First-principles data

Q: What does rVV10 give for an As-for-Se substitution (As_Se) in Pt2S5SeTi in P3m1 (sublattice concentration 1/4)?
A: The density of states within about 0.4 eV of the Fermi level is 0.179 states/eV per atom.

Q: What does PBEsol give for a neutral Ag vacancy in AgGa3Al in P63mc (40-atom cell) (remark: doubtful)?
A: The density of states within about 0.4 eV of the Fermi level is 0.348 states/eV per atom.

Task: estimate the PBEsol result for Ru substituting for Fe in FeGe2 in I4/mcm (1 in 8).
Answer: density of states within about 0.4 eV of the Fermi level 0.554 states/eV per atom, spin polarisation near the Fermi level -29.59 %, net spin moment of the cell 7.862 μB and largest spin moment on one atom 1.379 μB

Q: What does HISS give for a neutral missing Hf atom (v_Hf) (16-fold site) in C2Hf4Si in P21/m (28 atoms per supercell)?
A: The density of states within about 0.4 eV of the Fermi level is 0.338 states/eV per atom.

Q: What does r2SCAN+D3(BJ)-ATM give for a neutral Al-on-Cu antisite defect (Al_Cu) in AlCuV2 in P4/mmm (32 atoms per supercell)?
A: The density of states within about 0.4 eV of the Fermi level is 0.699 states/eV per atom.

Task: estimate the rev-vdW-DF2 result for AgAl5Ti in Cm.
Answer: density of states within about 0.4 eV of the Fermi level 0.488 states/eV per atom

Q: What does MVS give for Al7Fe5La in C2?
A: The density of states within about 0.4 eV of the Fermi level is 0.477 states/eV per atom, the spin polarisation near the Fermi level is -40.12 % and the largest spin moment on one atom is 2.744 μB.

Task: estimate the HSE12s result for a neutral Al-on-Cu antisite defect (Al_Cu) (next to 3 Al, 1 Co, 3 Cu and 4 Hf) in Al2CoCu3Hf2 in P3m1 (32 atoms per supercell).
Answer: density of states within about 0.4 eV of the Fermi level 0.332 states/eV per atom

Task: estimate the HSE06 result for Hf substituting for Ti (next to 1 Ti, 12 V and 3 Zr) in ZrTi3V8 in P3m1 (1 in 9).
Answer: density of states within about 0.4 eV of the Fermi level 1.100 states/eV per atom

Task: estimate the WC result for Ba3CrN3 in P63/m.
Answer: density of states within about 0.4 eV of the Fermi level 0.223 states/eV per atom

Task: estimate the BLYP result for a neutral Ga vacancy (8-fold site) in Ca2Pt4AgGa3 in P-4m2 (30-atom cell).
Answer: density of states within about 0.4 eV of the Fermi level 0.337 states/eV per atom

Task: estimate the r2SCAN+rVV10 result for a Nb-for-Zr substitution (Nb_Zr) (next to 3 Si and 4 Zn) in SiZnZr2 in C2 (sublattice concentration 1/14).
Answer: density of states within about 0.4 eV of the Fermi level 0.577 states/eV per atom

Task: estimate the HISS result for Mg6Sr2Zn3 in P31m.
Answer: density of states within about 0.4 eV of the Fermi level 0.515 states/eV per atom

Q: What does r2SCAN give for a neutral missing Si atom (Va_Si) (next to 4 Si, 2 Ta, 1 Ti and 1 V) in Si8Ta2TiV in C2 (36 atoms per supercell)?
A: The density of states within about 0.4 eV of the Fermi level is 0.402 states/eV per atom.

Task: estimate the r2SCAN+D4 result for CaAg3Ga3 in P21/m.
Answer: density of states within about 0.4 eV of the Fermi level 0.347 states/eV per atom

Task: estimate the r2SCAN+SOC result for Au12In3Bi in Amm2.
Answer: density of states within about 0.4 eV of the Fermi level 0.282 states/eV per atom

Q: What does AM05 give for Ga3Mg3Zr2 in Pmmm?
A: The density of states within about 0.4 eV of the Fermi level is 0.360 states/eV per atom.

Task: estimate the BEEF-vdW result for Zr10IrSb5 in C2.
Answer: density of states within about 0.4 eV of the Fermi level 0.829 states/eV per atom

Q: What does r2SCAN give for Nb3Ru5B2 in P4/mbm?
A: The density of states within about 0.4 eV of the Fermi level is 0.257 states/eV per atom.

Q: What does rev-vdW-DF2 give for Si8Ti3V in C2?
A: The density of states within about 0.4 eV of the Fermi level is 0.385 states/eV per atom.

Q: What does PBEsol give for Ag6SnZn6 in C2/m?
A: The density of states within about 0.4 eV of the Fermi level is 0.268 states/eV per atom.

Task: estimate the optB88-vdW result for Mo substituting for Fe in FeIr3 in Pm-3m (25% Mo).
Answer: density of states within about 0.4 eV of the Fermi level 0.985 states/eV per atom, spin polarisation near the Fermi level 10.98 %, net spin moment of the cell 9.804 μB and largest spin moment on one atom 2.713 μB

Task: estimate the r2SCAN result for neutral Ar at an interstitial site (Ar_i) in NbO4Sr2 in I4/mmm (35 atoms per supercell).
Answer: density of states within about 0.4 eV of the Fermi level 0.349 states/eV per atom

Q: What does SG4 give for PbSi5Ge6 in P3m1?
A: The density of states within about 0.4 eV of the Fermi level is 0.180 states/eV per atom.